First-principles data

r2SCAN meta-GGA run on B3 AlP, Sn(Al) center, charge +1 finished: distance of the tin atom from its nominal lattice position = 0.00 Å